First-principles data

| Crystal | Space group | System | Functional | Result |
|---|---|---|---|---|
| orthorhombic AsNbO4 | Cmc2_1 | - | r2SCAN | conduction-band effective mass 2.00 m₀ |
| rhombohedral Br6GeNa2Pb | R3 | at 3 GPa | DD-PBE0 | calculated band gap 3.34 eV |